HSE06 ΔSCF on r2SCAN geometries gives a Zn atom (neighbours O at 1.93, 1.96, 2.02 and 2.09 Å; nearest metal Zn at 2.74 Å) in amorphous In-Zn-O with In:Zn = 1:5 (quenched, defect-free, sample ID 4) (remark: not checked against measurements; a learned potential made the glass) a core-level Zn 2p binding-energy shift (relative to its element's mean in the defect-free film) of -0.12 eV.